DFT results

amorphous In-Ga-Zn oxide (In:Ga:Zn = 1:3:6), O atom (bonded to 1 In and 3 Zn at 1.92 to 2.14 Å), defect-free, quenched sample 3 by HSE06 on r²SCAN geometries (remark: such values missed their lab check; a learned potential made the glass) => nuclear quadrupole coupling constant C_Q of ¹⁷O -1.95 MHz
amorphous InGaZnO4 of low density (4.75 g/cm³), O atom (bonded to 2 In and 1 Ga; 3.42 Å from the defect) at an O vacancy holding one H (charge +1; as H on metal; the missing O was bonded to 1 In, 1 Ga and 1 Zn; nearest metals Zn at 1.8 Å, Ga at 2.2 Å, In at 2.2 Å, Ga at 3.2 Å and Zn at 3.7 Å) by LAK on r²SCAN geometries (remark: such values missed their lab check; a learned potential made the glass) => nuclear quadrupole coupling constant C_Q of ¹⁷O 4.90 MHz
amorphous In-Ga-Zn oxide (In:Ga:Zn = 5:1:3), O atom (bonded to 2 In and 2 Zn; 3.59 Å from the defect) (the higher in coupling of 2 such) at interstitial H (charge +1; as a hydroxyl; nearest metals Zn at 2.6 Å, In at 2.8 Å, Zn at 2.8 Å, In at 2.9 Å and Ga at 3.0 Å) by LAK on r²SCAN geometries (remark: such values missed their lab check; a learned potential made the glass; includes a lasting rearrangement of the glass; the sign means little, as η is near 1) => nuclear quadrupole coupling constant C_Q of ¹⁷O 2.48 MHz
amorphous In-Ga-Zn oxide (In:Ga:Zn = 2:1:3), O atom (bonded to 2 In, 1 Ga and 1 Zn; 2.65 Å from the defect) at interstitial H (charge -1; as H on metal; nearest metals Ga at 1.6 Å, Ga at 2.0 Å, Zn at 2.6 Å, Zn at 3.1 Å and In at 3.3 Å) by r²SCAN (remark: such values missed their lab check; a learned potential made the glass; usually not the lowest form at this charge) => nuclear quadrupole coupling constant C_Q of ¹⁷O 2.21 MHz, quadrupole asymmetry parameter η 0.38
amorphous In-Ga-Zn oxide (In:Ga:Zn = 4:2:3), O atom (bonded to 4 In; 3.06 Å from the defect) at an O vacancy holding two H (charge +2; as one H on metal and a hydroxyl; the missing O was bonded to 3 In; nearest metals In at 2.1 Å, In at 2.5 Å, Zn at 2.8 Å, In at 2.9 Å and Zn at 3.4 Å) by LAK on r²SCAN geometries (remark: such values missed their lab check; a learned potential made the glass) => nuclear quadrupole coupling constant C_Q of ¹⁷O 1.96 MHz
amorphous In-Ga-Zn-O (In:Ga:Zn = 2:3:1), O atom (bonded to 1 In and 2 Ga; 2.82 Å from the defect) at interstitial H (charge +1; as a hydroxyl; nearest metals In at 2.7 Å, In at 2.8 Å, In at 2.9 Å, In at 2.9 Å and In at 3.0 Å) by HSE06 on r²SCAN geometries (remark: such values missed their lab check; a learned potential made the glass) => nuclear quadrupole coupling constant C_Q of ¹⁷O 5.55 MHz
indium gallium oxide (amorphous, 1 In per 5 Ga), O atom (bonded to 1 In and 2 Ga; 2.56 Å from the defect) at an O vacancy holding one H (charge -1; as H on metal; the missing O was bonded to 3 Ga; nearest metals Ga at 1.9 Å, Ga at 2.0 Å, Ga at 2.6 Å, Ga at 3.2 Å and Ga at 3.4 Å) by r²SCAN (remark: such values missed their lab check; a learned potential made the glass; metals trap two of the electrons, and in HSE06 such forms are almost never as stable as charge +1) => nuclear quadrupole coupling constant C_Q of ¹⁷O 4.90 MHz, quadrupole asymmetry parameter η 0.69
amorphous In-Ga-Zn-O (In:Ga:Zn = 3:1:2), O atom (bonded to 2 In and 1 Ga at 1.84 to 2.16 Å), defect-free, quenched sample 4 by r²SCAN (remark: such values missed their lab check; a learned potential made the glass) => nuclear quadrupole coupling constant C_Q of ¹⁷O 6.13 MHz, quadrupole asymmetry parameter η 0.38
gallium zinc oxide (amorphous, 2 Ga per 1 Zn), O atom (bonded to 3 Ga at 1.83 to 2.04 Å), defect-free, quenched sample 1 by LAK on r²SCAN geometries (remark: such values missed their lab check; a learned potential made the glass) => nuclear quadrupole coupling constant C_Q of ¹⁷O 5.19 MHz
amorphous In-Ga-Zn-O (In:Ga:Zn = 3:2:1), O atom (bonded to 2 In and 2 Ga; 3.33 Å from the defect) at an O vacancy (charge 0; the missing O was bonded to 2 In and 1 Zn; nearest metals In at 1.6 Å, In at 2.3 Å, Ga at 2.8 Å, Zn at 2.9 Å and Ga at 3.4 Å) by r²SCAN (remark: such values missed their lab check; a learned potential made the glass) => nuclear quadrupole coupling constant C_Q of ¹⁷O -3.01 MHz, quadrupole asymmetry parameter η 0.88
amorphous In-Ga-Zn-O (In:Ga:Zn = 1:1:2), O atom (bonded to 1 In, 1 Ga and 2 Zn at 1.89 to 2.29 Å), defect-free, quenched sample 1 by r²SCAN (remark: such values missed their lab check; a learned potential made the glass) => nuclear quadrupole coupling constant C_Q of ¹⁷O 4.41 MHz, quadrupole asymmetry parameter η 0.70
amorphous Ga2O3, O atom (bonded to 3 Ga; 3.08 Å from the defect) at interstitial H (charge +1; as a hydroxyl; nearest metals Ga at 2.4 Å, Ga at 2.5 Å, Ga at 2.6 Å, Ga at 2.7 Å and Ga at 3.2 Å) by HSE06 on r²SCAN geometries (remark: such values missed their lab check; a learned potential made the glass) => nuclear quadrupole coupling constant C_Q of ¹⁷O 6.07 MHz
amorphous In-Ga-Zn-O (In:Ga:Zn = 5:1:6), O atom (bonded to 3 In and 1 Ga; 3.99 Å from the defect) at interstitial H (charge -1; as H on metal; nearest metals Zn at 1.7 Å, Zn at 1.8 Å, In at 2.6 Å, In at 2.9 Å and Ga at 3.0 Å) by LAK on r²SCAN geometries (remark: such values missed their lab check; a learned potential made the glass; usually not the lowest form at this charge) => nuclear quadrupole coupling constant C_Q of ¹⁷O -4.55 MHz
indium gallium oxide (amorphous, 3 In per 1 Ga), O atom (bonded to 3 In at 2.05 to 2.14 Å), defect-free, quenched sample 2 by HSE06 on r²SCAN geometries (remark: such values missed their lab check; a learned potential made the glass) => nuclear quadrupole coupling constant C_Q of ¹⁷O 5.21 MHz
amorphous In-Zn oxide (In:Zn = 1:1), O atom (bonded to 4 In; 2.99 Å from the defect) at an O vacancy holding two H (charge 0; as two H on metals; the missing O was bonded to 4 In; nearest metals In at 2.1 Å, In at 2.1 Å, In at 2.3 Å, In at 2.5 Å and In at 3.5 Å) by LAK on r²SCAN geometries (remark: such values missed their lab check; a learned potential made the glass; includes a lasting rearrangement of the glass) => nuclear quadrupole coupling constant C_Q of ¹⁷O 1.58 MHz
amorphous In-Ga-Zn-O (In:Ga:Zn = 2:1:1), O atom (bonded to 3 Ga; 3.43 Å from the defect) at an O vacancy holding one H (charge +1; as H on metal; the missing O was bonded to 2 In, 1 Ga and 1 Zn; nearest metals In at 2.1 Å, Zn at 2.2 Å, In at 2.2 Å, Ga at 2.5 Å and Zn at 3.0 Å) by r²SCAN (remark: such values missed their lab check; a learned potential made the glass) => nuclear quadrupole coupling constant C_Q of ¹⁷O 5.07 MHz, quadrupole asymmetry parameter η 0.64